Compound	Symmetry	Case	Method	Remark	Result	experiment
Pb1 Pd6 Sb1	P4/mmm	-	TPSS	doubtful: it includes the strain energy of another functional's geometry	E_form -0.36 eV/atom	-
Cd2 Mg1 Te4 Zn1	Pmm2	-	r²SCAN	-	electron effective mass 0.13 m_e	-
Al1 Co1 Pb1	Pnma	-	GGA-PBEsol	-	density of electronic states g(E) within roughly 0.4 eV on either side of the Fermi level 0.646 states/eV per atom	-
C1 Ge1	P3m1	at 6 GPa	GGA-PBEsol	-	volume per atom 11.5 A^3/atom	-
Au2 Ge1 La1 Sb1	P4/nmm	-	r²SCAN	-	volume per atom 23.1 A^3/atom	-
F5 H2 N1 Te1	P2₁	at 1.5 GPa	rev-vdW-DF2	-	electron effective mass 0.85 m_e	-
V8Re	I4/mmm	-	GGA-PBEsol	-	bulk elastic modulus 219 GPa	-
Mg3 Pb2 S4 Se2 Zn1	P1	on the lattice of Mg3ZnCd2S4Se2	PBEsol+U	-	calculated Eg (direct) 2.141 eV	-
Hg2 Mg1 Te5 Zn2	C222₁	-	GGA-PBEsol	doubtful: it relaxed to a cell whose proportions differ from the given one's by over 8%	hole eff. mass (directional harmonic avg.) 0.113 m_e; E − E(I4̄m2 ordering) -0.388 meV per atom	-
La2 Nb1 O8 Ta1	P2	+2.25% shear strain between [100] and [010]	evGW0@PBEsol	-	calculated Eg (direct) 6.058 eV	-
Cd1 Mg2 Se4 Sn1	C2/m	on the lattice of Mg2SnZnSe4	r²SCAN	-	average nearest-neighbor distance ⟨dNN⟩ 2.746 Å; average Cd-site bond length (6 nearest neighbors) 2.835 Å	-
Ni7AuSn8	P-3m1	-	HSE	-	E_form -0.25 eV/atom	-
Ag2CuAl5	Cmmm	-2.25% biaxial strain in the (010) plane	PET-MAD-S 1.6 (machine-learned potential)	-	ΔE vs. the undeformed cell 9.554 meV per atom; mean biaxial stress (tension positive) -4.487 GPa	-
MgCu2TiS4	I-4	-	HSE	-	E_form -1.03 eV/atom	-
C2 N1 Sc6	C2/m	-	PET-OMat-S (machine-learned potential)	-	E_form -0.77 eV/atom	-
NbRu4Al3	I4/mmm	-	optB88-vdW	doubtful: it includes the strain energy of another functional's geometry	E_form -0.63 eV/atom	-
CuAu-ordered GaP₀.₅As₀.₅	-	+2% biaxial strain in the (001) plane	GGA-PBEsol	doubtful: the k-mesh, or the interpolation on it, may be too coarse	static dielectric constant 15.0	-
Zr4HfSiN2	P-6m2	-1.2% biaxial strain in the (0001) plane	MACE-MPA-0 (machine-learned potential)	-	volume per atom 16.6 A^3/atom	-
Ga1 Ni1 O3	P6₃/mmc	-	MACE-MPA-0 (machine-learned potential)	-	G_Hill 41.00 GPa; Hill-averaged Young's modulus 113.5 GPa; single-crystal elastic constant C11 224.7 GPa; single-crystal elastic constant C12 169.3 GPa; single-crystal elastic constant C13 111.5 GPa; single-crystal elastic constant C33 241.5 GPa	-
Co1 Ni7	R3̄m	-	BEEF-vdW	-	density of electronic states g(E) within roughly 0.2 eV on either side of the Fermi level 1.424 states/eV per atom; spin polarization near EF -74.07 %; maximum local spin moment 1.913 μ_B	-
chalcopyrite CdGeAs2	I-42d	-1.5% biaxial strain in the (110) plane	HSE	-	calculated E_gap 0.62 eV	unstrained CdGeAs2 (chalcopyrite, I-42d): band gap 0.54 eV
Fe1 Pt9 V2	P4/mmm	-	PET-OMat-S (machine-learned potential)	-	E_form -0.38 eV/atom	-
Ge2 Ni1	Cmce	-2% biaxial strain in the (010) plane	r²SCAN	doubtful	ΔE vs. the undeformed cell 8.862 meV per atom	-
PbHg3TeSe3	Cm	-	r²SCAN	doubtful: it includes the strain energy of another functional's geometry	E_form -0.26 eV/atom	-
Ir1 Mn1 Sn1 Ti1	F4̄3m	-	GGA-PBEsol	-	G_Hill 102.3 GPa; Hill-averaged Young's modulus 265.9 GPa; single-crystal elastic constant C11 347.0 GPa; single-crystal elastic constant C12 157.8 GPa; single-crystal elastic constant C44 107.8 GPa	-
ordered SnS₀.₅Se₀.₅	Pmn2₁	-	rev-vdW-DF2	-	volume per atom 25.9 A^3/atom	-
Ba1 Cs2 O2	P1̄	-	HSE	-	calculated Eg (direct) 2.326 eV	-
Pb4 S5 Zn1	R3̄m	on the lattice of Pb4CdS5	HSE	-	calculated E_gap 0.87 eV	-
Be1 Mg2 Te3	Cmc2₁	-	DD-r2SCANH	doubtful	refractive index at 193 nm 2.663	-
WC-type MoC	-	-0.75% biaxial strain in the (0001) plane	HISS	-	calculated E_gap 0.00 eV	unstrained MoC (phase not stated): band gap 0 eV (a metal, no gap)
Au4 In2 Mg1	I4/mmm	-	PET-MAD-S 1.6 (machine-learned potential)	-	wavenumber of the lowest-lying optical phonon at the Brillouin zone centre (negative if imaginary) -97.42 cm^-1	-
C8 Nb1 V7	P3m1	-	r²SCAN	-	mass density 5.516 g/cm³; average nearest-neighbor distance ⟨dNN⟩ 1.989 Å; a-axis length 3.438 Å; unit cell dimension c 16.05 Å; average V-site bond length (4 nearest neighbors) 2.019 Å	-